ordered Ba$_{0.5}$Ca$_{1.5}$Si$_{5}$O$_{3}$N$_{6}$ (P1) | r2SCAN+SOC | VB spin splitting 0.00 meV | CB spin splitting 0.00 meV
Sr$_{10}$O(PO$_{4}$)$_{6}$ (P3) | r2SCAN+SOC | VB spin splitting 1 meV | CB spin splitting 0.00 meV